* NiBaAs in Pnma: r²SCAN net magnetic moment μ 0.00 μB per atom
* PdTb2BaO5 in P4/mbm: r²SCAN (remark: 4f moments left out) net magnetic moment μ 0.00 μB per atom
* kesterite copper zinc germanium sulfide in I-4: HSE06+D3 net magnetic moment μ 0.00 μB per atom
* B2 RhY: r2SCAN+rVV10 net magnetic moment μ 0.00 μB per atom
* Zn2Na3SbO6 in C2/m: r²SCAN net magnetic moment μ 0.00 μB per atom
* BaCaSi in Pnma: PBE net magnetic moment μ 0.00 μB per atom
* GaOBr in Pmmn: r2SCAN+rVV10 net magnetic moment μ 0.00 μB per atom
* Pt10Ni3Nb2 in C2/m: PBE net magnetic moment μ 0.00 μB per atom
* CuThAsO in P4/nmm: HSE06+D3 net magnetic moment μ 0.00 μB per atom
* ThCo2GaGe in P4/nmm: r²SCAN net magnetic moment μ 0.00 μB per atom
* InRbCl2F2 in P4/mmm: r2SCAN+rVV10 net magnetic moment μ 0.00 μB per atom
* MgNi2Sn in Fm-3m: r²SCAN net magnetic moment μ 0.00 μB per atom